[DFT-PBEsol] Cu₃Mg₂Ni [R-3m], substitutional Ca impurity at the Mg site (Ca_Mg), 1 in 8: substitution energy = -0.03 eV